DFT results

## amorphous Ga-Zn oxide (Ga:Zn = 5:1), Ga atom (bonded to 4 O; 3.88 Å from the defect) at interstitial H (charge -1; as H on metal; nearest metals Zn at 1.6 Å, Ga at 1.7 Å, Ga at 3.0 Å, Ga at 3.1 Å and Ga at 3.6 Å)
LAK on r2SCAN geometries results
remark: such values missed their lab check; a learned potential made the glass; usually not the lowest form at this charge
⁷¹Ga C_Q: -17.1 MHz